r2SCAN meta-GGA gives a Zn atom (bonded to 4 O; 2.98 Å from the defect) at an O vacancy (charge +2; the missing O was bonded to 2 In and 2 Ga; nearest metals Ga at 2.2 Å, In at 2.3 Å, Ga at 2.3 Å, In at 2.7 Å and Zn at 3.0 Å) in non-crystalline InGaZnO4 (remark: such values missed their lab check; a learned potential made the glass; includes a lasting rearrangement of the glass) a ⁶⁷Zn NQCC (C_Q) of 34.3 MHz and a quadrupolar asymmetry of 0.24.